Computed values

| crystal | system | method | remark | result |
|---|---|---|---|---|
| Al/Ni-terminated NiAl(110) with N at the transition state for inward diffusion | the weakest-bound atom of a 10.0 N atoms/nm² adlayer (7 per cell), others kept on the surface, between its most stable site within 2.15 Å below the surface and that 2.15–4.3 Å deep | rev-vdW-DF2 | the layer reconstructs the surface, and other reconstructions may be lower | height of N above the clean surface's top atoms -1.93 Å; distance from N to the nearest Ni 1.85 Å; distance from N to the nearest Al 1.91 Å; distance from N to the nearest other N of the layer 3.28 Å; Bader charge of N -1.96 e |
| atomic N on the Si/Ti-terminated Ti5Si3(0001) surface | 2.1 N atoms/nm², most stable site | rev-vdW-DF2 | - | height of N above the clean surface's top atoms 0.74 Å; distance from N to the nearest Ti 1.90 Å; Bader charge of N -1.39 e |
| transition state for diffusion of N into the Si-terminated C49-TiSi2(021) surface | axes a < c < b, 1.2 N atoms/nm², between its most stable site up to 2.37 Å deep and that 2.37 to 4.73 Å deep | rev-vdW-DF2 | the real surface would probably be partly covered by its own adatoms | height of N above the clean surface's top atoms -3.89 Å; distance from N to the nearest Si 1.74 Å; distance from N to the nearest Ti 1.97 Å; Bader charge of N -2.11 e |
| N adatoms on the stepped Ru(10$\bar{1}$5) surface | least strongly bound atom of the N adlayer (9.9 nm⁻², 10 per cell), lowest-energy site, other adatoms remaining on the surface | rev-vdW-DF2 | metastable, as a structure with two adatoms bonded lies lower | height of N above the clean surface's top atoms -0.13 Å; distance from N to the nearest Ru 1.88 Å; distance from N to the nearest other N of the layer 2.72 Å; Bader charge of N -0.78 e |